Crystal, Symmetry, System, Functional, Remark, Result
Sr₂AlBiO₆, I4/m, -, WC, doubtful: it includes the strain energy of another functional's geometry, formation energy from the elements -2.3 eV atom⁻¹
BaHfAs₂O₈, C2/m, under 16 GPa, r2SCAN, -, relative change in volume ΔV/V_0 -21.08 %
ordered Cd₀.₈Hg₀.₂Se₀.₄Te₀.₆, Imm2, -, r2SCAN0, -, atomic volume 32 Å³/atom
Mg₃HgZn₂S₂Se₄, P1, -, PET-OMat-S+D3(BJ) (machine-learned potential), -, formation energy from the elements -0.9 eV atom⁻¹
cadmium gallium telluride (CdGa₂Te₄), P-42m, -, RS-DDH, -, theoretical bandgap 1.3 eV
H₂P₂ZrO₆, P-3m1, -, mBJ, -, theoretical bandgap 5.5 eV
NbRuSi, P4/nmm, using the NbCoSi cell parameters, rMS-RPBEl, -, density of states within about 0.2 eV of the Fermi energy 0.676 states/eV per atom
GaB₄N₄Sb, Imm2, -, r2SCAN+SOC, -, formation energy from the elements -0.2 eV atom⁻¹
TiNbZn₂, P4/mmm, -, HSE12, -, elastic stiffness c13 103.8 GPa; elastic stiffness c33 193.0 GPa; elastic stiffness c44 124.6 GPa; Poisson's ratio (Hill) 0.272; longitudinal sound speed in the polycrystalline material 5.700 km s⁻¹; polycrystalline transverse sound velocity 3.192 km s⁻¹
CrW₃Si₈, C222, -, LAK, doubtful: it includes the strain energy of another functional's geometry, alloy formation enthalpy from the Fddd parent compounds CrSi₂ and WSi₂ 12.74 meV atom⁻¹
MgAgAl, Imma, -, SevenNet-0 (machine-learned potential), -, atomic volume 19 Å³/atom
MgY₂SnO₆, R-3, -, r2SCAN, -, harmonic mean of the directional hole effective masses 1.787 m_e
In₂NP, P3m1, "+1.5% biaxial strain in (0001), no Poisson relaxation", r2SCAN, -, lowest zone-centre optic mode frequency (negative when imaginary) 45.05 cm⁻¹
SrCa3S4, P4/mmm, -1.5% uniaxial strain along [110], DD-r2SCANH, -, theoretical bandgap 4.1 eV
YAu₂Si₂, I4/mmm, using the YFe₂Si₂ cell parameters, r2SCAN, without LO-TO splitting, highest phonon wavenumber at q = 0 (without LO–TO splitting) 712 cm⁻¹
NaLaScNbO₆, R3, -, HSE06, -, atomic volume 14 Å³/atom